DFT results

Compound; Space group; Functional; Formation enthalpy [eV per atom]
SbSeS; Cm; r²SCAN+D3(BJ); -0.28